{"compound": "ScInYGaN4", "space_group": "P2/m", "system": "-1.6% uniaxial strain along [100]", "method": "GLLB-SC", "remark": "doubtful", "hole mass (harmonic mean over directions) [m_e]": 0.576}
{"compound": "ordered SnS₁.₅Se₀.₅", "space_group": "Imm2, No. 44", "system": "+1.2% uniaxial strain along [100]", "method": "vdW-DF", "remark": "doubtful", "hole mass (harmonic mean over directions) [m_e]": 1.008}
{"compound": "Na₂Nb₂O₃Se₃", "space_group": "R3, No. 146", "system": "on the lattice of Na2Nb2O3S3", "method": "r2SCAN+D3(BJ)", "hole mass (harmonic mean over directions) [m_e]": 0.538}
{"compound": "ordered Zr₀.₇₅Hf₀.₂₅O₂", "space_group": "P4̄m2, No. 115", "system": "+2% biaxial strain in the (001) plane, other dimensions held", "method": "PBEsol", "remark": "doubtful", "hole mass (harmonic mean over directions) [m_e]": 1.374}
{"compound": "Li₄TeO₅", "space_group": "P1̄, No. 2", "system": "-1.5% biaxial strain in the (010) plane", "method": "PBEsol", "hole mass (harmonic mean over directions) [m_e]": 2.012, "energy relative to the unstrained cell [meV/atom]": 2.822, "mean in-plane stress, positive in tension [GPa]": -2.941}
{"compound": "ordered MoSe₀.₅Te₁.₅", "space_group": "P3m1, No. 156", "method": "rev-vdW-DF2", "hole mass (harmonic mean over directions) [m_e]": 1.768}
{"compound": "double perovskite Cs₂NaBiI₆", "system": "+1.5% biaxial strain in the (111) plane, other dimensions held", "method": "PBE", "remark": "doubtful", "hole mass (harmonic mean over directions) [m_e]": 1.119}
{"compound": "ordered Sc₀.₈In₀.₂N", "space_group": "Immm, No. 71", "system": "+0.8% biaxial strain in the (010) plane", "method": "PBE", "hole mass (harmonic mean over directions) [m_e]": 0.432, "energy relative to the unstrained cell [meV/atom]": 1.586, "mean in-plane stress, positive in tension [GPa]": 2.833}
{"compound": "InAlN2", "space_group": "P3m1", "system": "+1% biaxial strain in the (0001) plane", "method": "r2SCAN+D3(BJ)", "hole mass (harmonic mean over directions) [m_e]": 0.498, "energy relative to the unstrained cell [meV/atom]": 2.623, "mean in-plane stress, positive in tension [GPa]": 3.238}
{"compound": "wurtzite CdS", "space_group": "P63mc", "system": "+6.75% shear strain between [11-20] and [0001]", "method": "PBE+D3(BJ)", "hole mass (harmonic mean over directions) [m_e]": 0.328, "energy relative to the unstrained cell [meV/atom]": 4.890, "shear stress [GPa]": 0.908, "observed": "unstrained CdS (P63mc): hole mass 0.8 m_e (300 K)"}
{"compound": "CaCdZn₂O₄", "space_group": "Amm2, No. 38", "system": "+3% biaxial strain in the (010) plane, other dimensions held", "method": "PBEsol+SOC", "hole mass (harmonic mean over directions) [m_e]": 0.550}
{"compound": "w-boron nitride", "space_group": "P6₃mc, No. 186", "method": "GLLB-SC", "hole mass (harmonic mean over directions) [m_e]": 1.011}
{"compound": "Ca₃VO₄", "space_group": "Pm3̄m, No. 221", "method": "LDA+U", "hole mass (harmonic mean over directions) [m_e]": 2.940, "largest spin moment on one atom [μB]": 2.720}
{"compound": "matlockite (PbFCl)", "system": "+1.5% biaxial strain in the (001) plane", "method": "PBE", "hole mass (harmonic mean over directions) [m_e]": 1.506, "energy relative to the unstrained cell [meV/atom]": 1.540, "mean in-plane stress, positive in tension [GPa]": 0.869}
{"compound": "ordered K₀.₂₅Cs₀.₇₅Br₀.₂₅I₀.₂₅Cl₀.₅", "space_group": "P4/mmm, No. 123", "method": "LDA", "remark": "doubtful", "hole mass (harmonic mean over directions) [m_e]": 0.888}
{"compound": "SrPbTi₂O₆", "space_group": "Cmcm, No. 63", "method": "PBE", "hole mass (harmonic mean over directions) [m_e]": 0.560}